| formula | space group | case | theory | calculated electronic band gap [eV] |
|---|---|---|---|---|
| N1 Nb1 Zr1 | P4/nmm | (100) surface plane, 4.9 Å thick film | HSE06 hybrid DFT | 0.0 |
| Mg3Y3RhPd2 | P-62m | (10-10) surface, 19.0 Å film | r2SCAN meta-GGA | 0.0 |